SevenNet-l3i5 (machine-learned potential) predicts that HfAl2MgO6 (R3) has a lowest optical phonon frequency at Γ (imaginary shown as negative) of 189.2 1/cm.
SevenNet-l3i5 (machine-learned potential) predicts that CuZrMg2 (Cmcm) has a lowest optical phonon frequency at Γ (imaginary shown as negative) of 78.04 1/cm.
PET-OMat-S (machine-learned potential) gives Mg4Ir3 (R-3m) (remark: doubtful: it relaxed to a cell whose proportions differ from the given one's by over 8%) a lowest optical phonon frequency at Γ (imaginary shown as negative) of 58.65 1/cm.
PET-OMAD-S (machine-learned potential) predicts that Ir6MoNb (P-6m2) has a lowest optical phonon frequency at Γ (imaginary shown as negative) of 100.2 1/cm.
PET-OMat-S (machine-learned potential) gives AgCo2Sb4 (R-3m) a lowest optical phonon frequency at Γ (imaginary shown as negative) of 62.26 1/cm.
PBEsol predicts that Mg3Hg3Se4Te2 (P3m1) has a lowest optical phonon frequency at Γ (imaginary shown as negative) of 17.21 1/cm.
PBEsol predicts that Zn2YSbO6 (R3) has a lowest optical phonon frequency at Γ (imaginary shown as negative) of 89.93 1/cm, an average high-frequency dielectric constant of 4.445, a long-wavelength refractive index n_∞ averaged over polarisation directions of 2.108 and a Δn (n_e − n_o) of -0.036.
EAM (force field) gives Cu6Pt (R-3) a lowest optical phonon frequency at Γ (imaginary shown as negative) of 112.5 1/cm.
r²SCAN+D3(BJ) predicts that C6H10N2O4 (Ibam) (at a pressure of 4.5 GPa) has a lowest optical phonon frequency at Γ (imaginary shown as negative) of 85.92 1/cm.
PET-OMat-S (machine-learned potential) gives TaTl2NaSe4 (I-42m) a lowest optical phonon frequency at Γ (imaginary shown as negative) of 18.42 1/cm.
MACE-MPA-0 (machine-learned potential) gives Bi2GeN (P63/mmc) a lowest optical phonon frequency at Γ (imaginary shown as negative) of -244.3 1/cm.
PET-OMat-S (machine-learned potential) predicts that Al3Au7 (C2/m) has a lowest optical phonon frequency at Γ (imaginary shown as negative) of 21.35 1/cm.
SevenNet-0 (machine-learned potential) gives AlPt8 (I4/mmm) a lowest optical phonon frequency at Γ (imaginary shown as negative) of 50.48 1/cm.
MACE-MPA-0 (machine-learned potential) gives Hf3WTi2 (P4/mmm) a lowest optical phonon frequency at Γ (imaginary shown as negative) of 48.49 1/cm.
PET-OMat-S (machine-learned potential) predicts that Fe5Pd (P-3m1) has a lowest optical phonon frequency at Γ (imaginary shown as negative) of 18.24 1/cm.
rVV10 gives C22H32Se4 (P-1) a lowest optical phonon frequency at Γ (imaginary shown as negative) of 34.23 1/cm.
PET-OMat-S+D3(BJ) (machine-learned potential) gives COTe (R3m) (uniaxial [11-20] strain of +2%) a lowest optical phonon frequency at Γ (imaginary shown as negative) of 86.34 1/cm.
MACE-MPA-0 (machine-learned potential) gives Pd3FeB4 (Pmm2) a lowest optical phonon frequency at Γ (imaginary shown as negative) of 67.59 1/cm.
PET-OMat-S (machine-learned potential) predicts that Ti3NbCo2 (P4/mmm) has a lowest optical phonon frequency at Γ (imaginary shown as negative) of 95.13 1/cm.
PBEsol predicts that Ti2WTaC4 (C2/m) has a lowest optical phonon frequency at Γ (imaginary shown as negative) of 132.6 1/cm.
PBEsol predicts that PbAuLa (P63mc) (sheared by +0.75% between the [1-100] and [0001] axes) has a lowest optical phonon frequency at Γ (imaginary shown as negative) of 55.55 1/cm.
PET-MAD-S 1.6 (machine-learned potential) predicts that Ta3Si5Ge (C2) has a lowest optical phonon frequency at Γ (imaginary shown as negative) of 119.8 1/cm.
MACE-MPA-0 (machine-learned potential) predicts that Sn5OTe4 (R-3m) has a lowest optical phonon frequency at Γ (imaginary shown as negative) of -223.3 1/cm.
rVV10 predicts that MnGeS4 (C2/m) has a lowest optical phonon frequency at Γ (imaginary shown as negative) of 104.1 1/cm.
SevenNet-0 (machine-learned potential) gives MgZn2SeTe2 (Immm) a lowest optical phonon frequency at Γ (imaginary shown as negative) of -90.71 1/cm.
PBEsol gives CuAg2FrSe2 (C2/m) a lowest optical phonon frequency at Γ (imaginary shown as negative) of 40.42 1/cm.
MACE-MPA-0 (machine-learned potential) predicts that SrMg6Zn4 (P-6m2) has a lowest optical phonon frequency at Γ (imaginary shown as negative) of 68.29 1/cm.
MACE-MPA-0 (machine-learned potential) predicts that CoAu2Pd (P4/mmm) has a lowest optical phonon frequency at Γ (imaginary shown as negative) of 70.12 1/cm.
PBEsol predicts that MoCr3Al2C2 (P3m1) has a lowest optical phonon frequency at Γ (imaginary shown as negative) of 93.09 1/cm.
PBEsol predicts that Mg3BN3 (P4/mmm) (+0.75% biaxial strain in the (100) plane) has a lowest optical phonon frequency at Γ (imaginary shown as negative) of 144.7 1/cm.
PET-OMat-S (machine-learned potential) predicts that CoNi2Cu3Al6 (Pm) has a lowest optical phonon frequency at Γ (imaginary shown as negative) of 65.24 1/cm.
rVV10 predicts that C4H10N2O4 (P212121) has a lowest optical phonon frequency at Γ (imaginary shown as negative) of 54.21 1/cm.